Simulation summary

Formula; Space group; Case; Method; Computed largest gap near EF [eV]; Computed electronic gap between occupied and empty levels [eV]
cubic Au3NaTe4Ti; P-43m; neutral Na_{Au}, 36-site supercell; PBEsol; 0.781; 0.781